| compound | case | functional | slab valence band maximum (VBM) including surface states, relative to vacuum, before reaction [eV] | lowest unoccupied level of the slab relative to the vacuum level before reaction [eV] | change in outward dipole moment per cell from the initial surface to the transition state [e Å] |
|---|---|---|---|---|---|
| α-cristobalite SiO2(101) with 4.9 single silanols per nm² | etch step (*O)3SiF + HF(g) + H2O(g) → (*O)2SiF2 + *OH + H2O(g) (HF breaking the Si-O back bond, with H2O as the proton's relay; biaxially strained by +2%), 1.70 nm² cell | r2SCAN+rVV10 | -8.14 | -1.54 | 0.32 |